Simulation summary

Formula & Symmetry & Case & Theory & Remark & Result \\
\hline
tetragonal scheelite BiO$_{4}$V (001) & No. 88 & 5.8-Å-thick slab & DFT-LDA & - & calculated VBM–CBM gap 2.56 eV \\
fluorite-type Al2Cu & Fm-3m & (110) surface, 8.1 Å film & DFT (PBEsol) & doubtful & N(E) within ~0.2 eV of E$_{F}$ 0.533 states/eV per atom \\